Ir(111) slab with a p(2×2) array of O adatoms in threefold fcc positions (¼ monolayer), Si atom (in ClHSi; bonded to H and Cl, and to O and Ir of the surface) of reacted SiH2Cl2 (split into ClHSi (on Ir and O), OH (with O from the slab, with no bond to the surface) and Cl (on Ir)), adsorbate coverage of 0.98 per nm²; r²SCAN ΔSCF on r²SCAN+rVV10 geometries (remark: its lab check passed, but had no case like this; other products may be lower); Si 2p3/2 core-level binding energy relative to E$_{F}$ (calibrated against one experimental peak): 100.38 eV
isolated system of one neutral boron atom and one neutral silicon atom, vs. E$_{cm}$, classical scattering on the repulsive part of V(r), lowest state found; scalar-relativistic PBE0 (remark: not checked against measurements); transport cross section at 100 eV: 1.72 Å²; transport cross section at 300 eV: 0.833 Å²; transport cross section at 1000 eV: 0.335 Å²; transport cross section at 3000 eV: 0.113 Å²
molybdenum interstitial in amorphous Mo$_{2}$C, largest-void insertion with ionic relaxation, mean of the per-site values; PBEsol on r²SCAN geometries (remark: not checked against measurements; a learned potential made the glass); solution energy relative to bulk Mo: 0.81 eV
amorphous In-Ga-Zn oxide (In:Ga:Zn = 4:2:3), O atom (bonded to 1 In and 2 Ga at 1.84 to 2.34 Å), defect-free, quenched sample 5; r²SCAN (remark: such values missed their lab check; a learned potential made the glass); ¹⁷O NMR quadrupolar coupling parameter C_Q: 5.41 MHz; asymmetry parameter η of the electric field gradient tensor: 0.41
coincidence interface of Ru(0001) with N-terminated WC-type TaN(0001), lattices matched 16:13 by surface cells, in-plane rotation 13.9°, TaN lattice strained to fit by 2.2% and 2.2%; RPBE (remark: not checked against measurements; an idealized interface; its electronic or magnetic state is unsure); work of separation on the Ru side of the interface, with the Ru interfacial layer left behind: 5.04 J/m²
substrate-free HfO$_{2}$ film 6 cation layers thick, cut parallel to the (001) plane of the antipolar Pbca crystal, Miller indices referred to a 10.0 × 5.2 × 5.0 Å cell, under +1.5% biaxial strain, clean surfaces; r²SCAN+rVV10 (remark: not checked against measurements); σ$_{xx}$ of the identically strained bulk (x ∥ 5.29 Å in-plane lattice vector, tensile > 0): 8.06 GPa; σ$_{yy}$ of the identically strained bulk (in-plane y ⊥ 5.29 Å lattice vector, tensile > 0): 7.13 GPa; σ$_{12}$ magnitude for bulk material strained to match the film (axis 1 along the 5.29 Å cell edge, axis 2 in-plane): 0.01 GPa; surface excess stress parallel to the cell edge of length 5.29 Å (positive values indicate tension): -0.46 N/m; surface stress f$_{⊥}$ (perpendicular to the 5.29 Å cell edge, positive for tension): 0.11 N/m; unsigned shear surface stress along the cell's 5.29 Å side: 0.00 N/m
polar orthorhombic ZrO$_{2}$ whose cation sites are 3.12% Al and 3.12% Y, with 1.56% of the O sites vacant to compensate, fully relaxed at zero stress, one Zr$_{30}$AlYO$_{63}$ special quasirandom structure, uniform switching path that exchanges the polar and spacer layers; PBEsol (remark: not checked against measurements); energy barrier for polarization reversal: 27.6 meV per formula unit; energy of the switched state referenced to the as-built state, dopants staying on the same sites: 21.6 meV per formula unit; half the switched polarization along c: 45.5 μC cm⁻²
InMe3 adsorbed on α-quartz SiO2(0001) with 9.7 geminal silanols per nm², intact molecule, surface coverage 0.70 nm^-2; rev-vdW-DF2//r²SCAN+rVV10 (remark: the same calculation in r2SCAN+rVV10 missed its lab check); adsorption energy, defined as E(adsorbate/surface) − E(surface) − E(free adsorbate): -0.57 eV
the gas-phase dissociative ionization e⁻ + CoCl2(NMe3) → CoCl2 + NMe3⁺ + 2 e⁻; ωB97M-V//ωB97X-D3(BJ) (remark: not checked against measurements); thermochemical onset at 0 K: 9.02 eV
AlMe2Cl adsorbed on Si(111) with one H on each top Si atom, intact molecule, surface coverage 0.87 nm^-2; RPA+rSE@PBEsol//r²SCAN+rVV10 (remark: not checked against measurements; counts from the monomer, though the vapour can be largely dimers); adsorption energy, defined as E(adsorbate/surface) − E(surface) − E(free adsorbate): -0.45 eV
F-doped amorphous In-Ga-O (one F_O, In:Ga = 2:1), former O site (4 × In, originally 2.12, 2.15, 2.24, 2.26 Å), E$_{F}$ at CB edge, vs. 1/2 F$_{2}$ and 1/2 O$_{2}$; r²SCAN (remark: a learned potential made the glass; not checked against measurements; one site in one model; in a larger cell the conduction band may take its electrons); charged-state formation energy (q = -1): 1.28 eV
180° domain wall on the (11$\bar{2}$0) plane in wurtzite SiC, {11-20} inversion domain boundary, biaxially strained by +2% in the plane normal to [0001]; r²SCAN+rVV10 (remark: not checked against measurements); γ$_{DW}$: 494.9 mJ/m²; activation energy per unit area for moving the entire domain wall one step: 538.9 mJ/m²; depinning field for rigid motion of the whole domain wall at 0 K: 34 MV/cm; difference in polarization between the domains on either side of the wall: 367.2 μC cm⁻²
H$_{2}$S/AlN(10$\bar{1}$0)-(NH$_{2}$,H) with one NH$_{2}$ on every top Al and one H on every top N, intact molecule, surface coverage 1.08 nm^-2; ωB97M-V//r²SCAN+rVV10 (remark: not checked against measurements; at best metastable, as a reacted form is lower in r2SCAN+rVV10); adsorption energy, defined as E(adsorbate/surface) − E(surface) − E(free adsorbate): -0.30 eV
CH$_{3}$C(C)CH$_{2}$(ads) → CH$_{2}$C(C)CH$_{2}$(ads) + H(ads) on Al-terminated Al$_{3}$Ta(110); optB88-vdW//rev-vdW-DF2 (remark: the same calculation in rev-vdW-DF2 missed its lab check); E$_{TS}$ − E$_{IS}$, with the adsorbed reactant as initial state: 1.30 eV
the reaction PF2O* → PFO* + F* on Mo(110); optB88-vdW//rev-vdW-DF2 (remark: the same calculation in rev-vdW-DF2 missed its lab check); E$_{TS}$ − E$_{IS}$, with the adsorbed reactant as initial state: 0.44 eV
SiF$_{3}$-OSi(OH)$_{3}$ cluster model of SiO$_{2}$ at the second transition state of silicon–oxygen bond scission by NH$_{2}$O⁻ in aqueous medium, 3 further explicit waters, etchant at 1 mol/L, associative path; at this point: Si-O forms; B3LYP-D4/C-PCM; distance between the central Si and the leaving O: 1.658 angstrom; absolute value of the imaginary frequency: 68 cm⁻¹; silicon–oxygen separation along the forming bond: 2.959 angstrom; angle between the incoming and leaving groups at the reaction center: 174 °